Calculated properties

hybrid DFT (HSE06) run on an N dangling bond (backed by two Ga and one Al) with O in place of the N near the interface of Si3N4 on the polar faces of Al0.25Ga0.75N, 1.0 Å into the Al0.25Ga0.75N from interface 2, the N face, (000-1), of Al0.25Ga0.75N against Si3N4 (remark: one site in one model; the defect moves or rebonds away from this site; not checked against measurements) finished: passivation reaction energy (negative if exothermic) exchanging atoms with O2 molecules and N2 molecules (Fermi level at mid-gap of Al0.25Ga0.75N) = -3.71 eV